Computed values

* tungsten disilicide (I4/mmm), random distribution of interstitial oxygen, 5.8 per 100 lattice sites, atoms at rest, averaged over directions: LDA + Kubo-Greenwood on PBEsol geometries (remark: not checked against measurements; over 15% unsure, as the sampled cells differ; the extrapolation to zero broadening is over 20% unsure; the cells have too few levels near the Fermi level for a sure extrapolation; the host has few or slow carriers, so it may be off severalfold) ρ_res 248 micro-ohm cm, specific residual resistivity of the defects ρ0/c 43 μΩ cm per % of sites
* clean (111) surface of rhodium, surface Rh atom (bonded to 12 Rh; 2.2 Å below the surface's top heavy atom; one of 16 alike): PBEsol ΔSCF on r²SCAN+rVV10 geometries binding energy of the Rh 3d5/2 photoemission line (zero at the Fermi level, calibrated using one measured line) 307.40 eV, ΔEB(Rh 3d5/2) relative to the substrate line 0.18 eV
* cyclo[CCH₂CH₂CHCHCHCH₂CH]* on Al/Ir-terminated IrAl(110): optB88-vdW//rev-vdW-DF2 (remark: the same calculation in rev-vdW-DF2 missed its lab check) formation energy ΔEf with respect to gaseous CH₄ and H₂ 7.53 eV
* substitutional Sb impurity at a lattice site 2.3 Å beneath the (111) surface of Pt: rev-vdW-DF2 Δz of Sb from the topmost clean-surface atoms (positive outward) -2.07 Å, shift of Sb from its lattice site 0.23 Å, Sb–Pt NN distance 2.74 Å, q_Bader(Sb) 1.11 e, max. host atom displacement 0.13 Å
* reaction H₂O₂ + SiH₃(GeH₃) → H₂O + SiH₃(OGeH₃) in aqueous solution, undissociated molecules at 1 mol/L in pure water, no explicit solvent: ωB97M-V/C-PCM//B3LYP-D4 (remark: checked against only a few measurements) ΔG of reaction (25 °C) -424.4 kJ/mol
* reaction Ti(NH)* → Ti* + NH* on N/Ti-terminated TiN(100): rev-vdW-DF2 (remark: this method puts whole depositions too far uphill) ΔEr (each adsorbed species calculated separately) 2.05 eV
* F-terminated m-HfO₂(1̄11) (18.3 F nm⁻²), reaction Hf(PMe3)2* + 4 F* → Hf vacancy + HfF4(PMe3)2(g) at a top Hf atom (originally bonded to already come out onto the surface, 6.3 Å from its site, and has 6 F), in a rebuilt form of the surface, 1.31 nm² cell: r²SCAN+rVV10 (remark: not checked against measurements; a state may be metastable; the surface has many rebuilt forms, and lower ones may exist; the surface is metastable, as it has a lower form) energy change on desorption of the etch product 4.31 eV
* gaseous CuHF, name: fluorohydridocopper: ωB97M-V//ωB97X-D3(BJ) change in cation energy upon geometry optimization from the neutral structure (cation rearranges) -5.13 eV, anion relaxation energy (E_relaxed − E_neutral geometry) -0.03 eV
* amorphous In-Ga-Zn oxide (In:Ga:Zn = 2:1:1), In atom (bonded to 6 O; to 7 O without the defect; 3.61 Å from the defect) at an O vacancy (charge 0; the missing O was bonded to 3 In and 1 Zn; nearest metals Zn at 1.8 Å, In at 1.9 Å, In at 2.1 Å, In at 2.2 Å and In at 3.6 Å): r2SCAN (remark: such values missed their lab check, which had only other elements; a learned potential made the glass; includes a lasting rearrangement of the glass) ¹¹⁵In quadrupolar coupling constant C_Q -162 MHz, electric-field-gradient (EFG) asymmetry η 0.85
* La2Rh7 (R-3m), r2SCAN structure: PBEsol + Boltzmann transport with a constant relaxation time (remark: the same calculation in r2SCAN missed its lab check on Hall coefficients for a constant mean free path; so anisotropic that a polycrystal's value can lie far from the mean) initial slope dρ_H/dB of the ordinary Hall resistivity for B ∥ a at 295 K (negative if electron-like) 0.838 ×10⁻¹⁰ m³/C, low-field ordinary Hall coefficient RH at 295 K for B ∥ c 2.00 ×10⁻¹⁰ m³/C, ordinary RH at 295 K (low-field limit, directional average, negative if electron-like) 1.23 ×10⁻¹⁰ m³/C
* gaseous N2F4⁻, doublet, in loosely held pieces, anion of: tetrafluorohydrazine: ωB97X-D3(BJ) ZPVE 0.393 eV, lowest harmonic wavenumber ν̃_min 106 cm⁻¹, highest ν_harm 1330 cm⁻¹
* α-cristobalite SiO2(101) with 4.9 single silanols per nm², etch step (*O)3SiCl + Cl2(g) → (*O)2SiCl2 + *OCl (Cl2 breaking the Si-O back bond), 1.63 nm² cell: r²SCAN+rVV10 length of the newly formed Si–Cl bond in the product 2.08 Å, length of the newly formed O–Cl bond in the product 1.69 Å
* amorphous In-Zn oxide (In:Zn = 5:1), O atom (bonded to 3 In; to 4 In without the defect; 3.07 Å from the defect) at an O vacancy (charge +2; the missing O was bonded to 3 In; nearest metals In at 2.0 Å, In at 2.3 Å, In at 2.7 Å, In at 3.2 Å and In at 3.3 Å): HSE06 on r²SCAN geometries (remark: such values missed their lab check; a learned potential made the glass; the sign means little, as η is near 1) C_Q(¹⁷O) -2.18 MHz
* bilayer-stepped 4H-SiC(0001̄), otherwise H-saturated, reaction C2H2(g) → C2H2* (addition to dangling bonds; one C atom bonds to the bare site) at a bare Si atom at a step's edge, a neighbouring Si bears H, 2.62 nm² cell: transition-state theory on HSE06-D3(BJ)//r²SCAN+rVV10 (remark: r2SCAN+rVV10 missed its lab check on barriers; a lower path may exist) log10 of the gas-surface reaction rate in s⁻¹ per free site at a reactant gas pressure of 1 Torr and 1100 °C 4.5, log10 of the gas-surface reaction rate in s⁻¹ per free site at a reactant gas pressure of 1 Torr and 1350 °C 4.5, log10 of the gas-surface reaction rate in s⁻¹ per free site at a reactant gas pressure of 1 Torr and 1600 °C 4.5
* O dangling bond with two Al back bonds close to the interface of amorphous Al₂O₃ on monolayer MoS₂, 1.7 Å into the amorphous Al2O3 from interface 1, Fermi level at the VBM of monolayer MoS2, against H2 molecules: HSE06+D3(BJ) (remark: one site in one model; not checked against measurements) formation energy relative to the H-passivated site (q = 0) 3.30 eV, formation energy relative to the H-passivated site (q = -1) 3.44 eV
* HfO₂(001) (monoclinic, hydroxylated, bridging OH at 7.6 nm⁻²): HSE06 ΔSCF on r²SCAN+rVV10 geometries (remark: its lab check passed, but had no case like this) interior O 1s XPS peak position (ca. 5 Å deep) on a vacuum-referenced binding-energy scale calibrated with one measured line 535.31 eV
* free-standing wurtzite (P6_3mc) ZnO(101̄0) slab with 6 cation layers, 2×1 cell, with 3 H2O taken up on each face per 34 Å² cell: one-shot HSE06 on r²SCAN+rVV10 orbitals and geometries (remark: not checked against measurements; some molecules are loosely bound and turn easily; sensitive to the arrangement of H; the k-mesh can miss a band edge) mean electron affinity χ of the two faces, referenced to the bulk conduction band minimum 4.62 eV
* CoCp(CO)2 adsorbed on Si-terminated CoSi2(111): RPBE//rev-vdW-DF2 (remark: the same calculation in rev-vdW-DF2 missed its lab check) adsorption energy E_ads (negative = bound) 0.05 eV, ΔE_form (ref. Co(s), CH₄(g), H₂O(g), H₂(g)) 10.50 eV
* amorphous In-Ga-Zn oxide (In:Ga:Zn = 1:3:6), O atom (bonded to 1 In, 1 Ga and 2 Zn; 3.53 Å from the defect) at interstitial H (charge -1; as H on metal; nearest metals Zn at 1.6 Å, Zn at 1.7 Å, Ga at 2.3 Å, Zn at 2.8 Å and In at 3.1 Å): r2SCAN (remark: not checked against measurements; a learned potential made the glass; usually not the lowest form at this charge; without the cell's charged background, about 0.2 eV higher per unit of positive charge; with the core hole its sign may differ) initial-state ΔBE(O 1s) vs. the O mean in the defect-free film 0.03 eV, initial-state O 1s core-level shift (CLS) from the same atom's binding energy in the pristine structure -0.18 eV
* the aqueous oxidation of the Ge-Si bond of GeH(SiH3)(OH)-SiH3 (a cluster model of SiGe) by peracetic acid, 3 further explicit waters, etchant at 1 mol/L, multistep oxidation: LC-ωPBE-D3(BJ)/SMD//B3LYP-D4 (remark: this method missed its lab check; the change with temperature is unreliable; ωB97M-V's barriers for Ge and SiGe are far above those from measured etch rates) log10 of the pseudo-first-order Eyring rate constant per bond in s⁻¹ at 80 °C and 1 mol/L etchant -2.7
* reaction of adsorbed H₂O with adsorbed Cl to give adsorbed HCl and OH on the Si-terminated hexagonal MoSi₂(101̄1) surface: r²SCAN+rVV10//rev-vdW-DF2 (remark: not checked against measurements) ΔEr (each adsorbed species calculated separately) 0.39 eV
* amorphous InGaZnO4 of low density (4.75 g/cm³), O atom (of a hydroxyl; neighbours In at 2.12 Å (which has 5 O), In at 2.40 Å (5 O); H at 0.979 Å; 0.98 Å from the defect) at interstitial H (charge +1; as a hydroxyl; nearest metals In at 2.6 Å, In at 2.6 Å, In at 3.0 Å, Ga at 3.0 Å and Zn at 3.3 Å), 1 eV broadening, energy scale calibrated to ZnO's measured peak: r²SCAN with half a core hole (remark: not checked against measurements; a learned potential made the glass) oxygen K-edge photoabsorption cross section at peak 1 of 2 0.80 Mb, maximum cross-section σ_max of O K-edge absorption peak 2 of 2 1.17 Mb
* wurtzite-type GaN with boron substituted on 8.33% of the cation sites, (0001) film at +2% biaxial strain, one quasi-random Ga44B4N48 cell: LDA (remark: the same calculation in r2SCAN+rVV10 missed its lab check) ε∞ perpendicular to c 5.82, εzz^∞ (z ∥ c) 5.83
* an O vacancy near the interface of amorphous Al2O3 on amorphous In3GaZn2O8, 1.3 Å into the amorphous In3GaZn2O8 from interface 1, total charge +1, reaction: H in the O vacancy → the vacancy + H on a nearby anion: r²SCAN + harmonic transition-state theory (remark: one path at one site in one model; only H's modes are counted; no tunnelling; not checked against measurements) forward-rate isotope ratio, H over D, at T = 125 °C 1.7, forward-rate isotope ratio, H over D, at T = 400 °C 1.5, H/D KIE for the reverse step at 125 °C 3.5, H/D KIE for the reverse step at 400 °C 2.1
* wurtzite-type Al₀.₆₇Sc₀.₃₃N with gallium substituted on 8.33% of the cation sites, (0001) film at -2% biaxial strain, one quasi-random Al28Sc16Ga4N48 cell, lowest unconstrained path found for polarization reversal in 48 formula units: PBEsol (remark: not checked against measurements) switching barrier Eb 73.5 meV per formula unit
* reaction cyclo[CH2CHCHCHCHCH]* → C6H6* + H* on Al-terminated Al3Ti(110): RPBE//rev-vdW-DF2 (remark: not checked against measurements) ΔEr (each adsorbed species calculated separately) -0.46 eV
* Nb2N (P-31m), W migration by the vacancy mechanism, on Nb's site, paired with a vacancy of Nb: r2SCAN (remark: this method missed its lab check) diffusion activation energy at constant vacancy concentration 3.41 eV
* Al₂O₃/Al₀.₂₅Ga₀.₇₅N(0001) stack, O atom (bonded to 3 Al at 1.76 to 1.86 Å; 2.5 Å from the defect's centre; 2.9 Å into the amorphous Al2O3 from the interface at the N face (000-1) of Al0.25Ga0.75N) at an O vacancy (charge +2; 1.1 Å into the amorphous Al2O3 from the interface at the N face (000-1) of Al0.25Ga0.75N) in a stack: PBEsol ΔSCF on HSE06 geometries (remark: atoms' shifts narrowly missed their lab check; one small model of the interface; the glass has partly ordered; includes a wider rearrangement of the stack) core-level shift (CLS) of O 1s from its mean binding energy inside the pristine (defect-free) amorphous Al₂O₃ 1.08 eV, initial-state contribution to the O 1s core-level shift relative to the mean line position inside defect-free amorphous Al₂O₃ 0.98 eV, final-state relaxation component of the oxygen 1s photoemission shift from the average line inside the amorphous Al₂O₃ before the defect is introduced 0.10 eV
* bare Al(100) following chlorine adsorption, 12.6 × 10¹⁴ cm⁻² Cl added, removal of one surface atom as AlCl3(g), 1.27 nm² cell: rev-vdW-DF2//r²SCAN+rVV10 (remark: not checked against measurements; a rebuilt layer, which a real surface needn't reach; an upper bound) E_rem, lowest value among the sites found, any ligands sourced from the surface 1.08 eV
* amorphous Ga-Zn mixed oxide with a molar Ga-to-Zn ratio of 5:1, Zn atom (bonded to 4 O and 1 H; to 5 O without the defect; 2.11 Å from the defect) at an O vacancy holding two H (charge +2; as one H on metal and a hydroxyl; the missing O was bonded to 2 Ga and 2 Zn; nearest metals Ga at 1.8 Å, Zn at 2.2 Å, Ga at 2.3 Å, Zn at 2.5 Å and Ga at 3.2 Å): LAK on r²SCAN geometries (remark: such values missed their lab check; a learned potential made the glass) ⁶⁷Zn NQCC (C_Q) 12.7 MHz
* electron-induced heterolytic cleavage CS₂ → CS⁺ + S⁻ in the gas phase: r²SCAN-D4//ωB97X-D3(BJ) (remark: not checked against measurements) thermochemical threshold at 0 K 14.11 eV
* single Sr atom on S-deficient freestanding monolayer 1H-MoS₂, one S atom removed from the top surface: RPBE on r²SCAN+rVV10 geometries (remark: not checked against measurements; an electronic state is unsure; assumes that the spin changes freely) permeation barrier through the sheet from the upper side, relative to the adsorption site where the atom lands 9.12 eV, Ea for penetration of the sheet from below, from the landing site 7.84 eV